DFT results

Compound  Space group  Case  Theory  Remark  Result
Sr3PbO4  Pm-3m  -  MACE-MPA-0 (machine-learned potential)  without LO-TO splitting  ω_max(Γ) 260 cm^-1
SOBr2  P21/m  -  RS-DDH  -  calculated electronic band gap 4.1 eV
TaNbWMo  Cmmm  -  r²SCAN  -  average volume per atom 17 Å3/atom
Ag5Au2  I4/mmm  +1% biaxial strain in the (100) plane  GGA-PBEsol  -  E(ε) − E(0) 2.256 meV per atom; mean biaxial stress (tension positive) 2.123 GPa
ZnSnGePAs  P1  -  GGA-PBEsol  -  heat of formation 0.0 eV per atom
Co5Ir2  C2/m  -  PBEsol+DMFT  -  largest local d moment surviving at long times in the paramagnet 0.466 μB; max. d-shell μ_inst 1.552 μB; quasiparticle mass enhancement 1.655
AlSiSbN4  R3  -  GGA-PBEsol  -  average volume per atom 17 Å3/atom
NiPd2Sn4  Cm  -  GGA-PBEsol  -  mean density of states in a window of roughly ±0.2 eV centred on EF 0.374 states/eV per atom
V4CrRu3  P4/mmm  -  GGA-PBEsol  -  average volume per atom 13 Å3/atom
CuAgP2N4  I-4  -  r²SCAN  -  a 4.680 Å; cell parameter along the c axis 7.546 Å; ρ_calc 5.816 g cm⁻³; average nearest-neighbor distance ⟨dNN⟩ 1.794 Å
Lu5BiS4  Immm  -  r²SCAN  -  ρ_calc 9.408 g cm⁻³; average nearest-neighbor distance ⟨dNN⟩ 2.699 Å; a 3.915 Å; b-axis length 5.600 Å; cell parameter along the c axis 19.52 Å; mean distance between the sulfur site and the 6 closest atoms 2.744 Å
La2Ru2SnSi  P4mm  -  r²SCAN  -  heat of formation -0.7 eV per atom
β-beryllium monoxide  -  -  mBEEF  -  mh* (harmonic average over directions) 1.223 m_e; median optical excitation energy 15.47 eV
Sc2HfZr2Co2  P1  -  r²SCAN  -  a 5.781 Å; b-axis length 6.616 Å; cell parameter along the c axis 7.904 Å; ρ_calc 6.954 g cm⁻³; average nearest-neighbor distance ⟨dNN⟩ 2.579 Å; shortest Zr nearest-neighbour distance 2.517 Å
zirconium(IV) oxide  Pnma  at 1.5 GPa  GGA-PBEsol  -  effective mass of electrons 0.73 m_e
AgAlTe2  Pna21  -  GGA-PBEsol  -  heat of formation -0.3 eV per atom
YPt2P2  P4/nmm  -  GGA-PBEsol  -  heat of formation -1.0 eV per atom
Sc5Ir4Ga  P4/mmm  -  optB88-vdW  doubtful  mean density of states in a window of roughly ±0.2 eV centred on EF 0.316 states/eV per atom
PtSi2O4  P21/c  -1% uniaxial strain along [100]  HSE  -  calculated minimum direct band gap 2.227 eV
Zn2Cd2S2SeTe  C2  -  HSE  -  median optical excitation energy 6.197 eV
L12 NbCo3  -  -0.8% uniaxial strain along [001]  LDA+SOC  -  mean density of states in a window of roughly ±0.2 eV centred on EF 1.062 states/eV per atom; Fermi velocity averaged over the Fermi surface 2.528 10⁵ m/s
La2Pd  R-3m  -  HSE  doubtful: it includes the strain energy of another functional's geometry  heat of formation -0.5 eV per atom
RbSbSeTe  R3m  -  HSE  -  calculated minimum direct band gap 1.808 eV
AgAuIn2Te4  I-42m  -  TASK  doubtful: the gap is so narrow that the bands may be inverted  mh* (harmonic average over directions) 0.095 m_e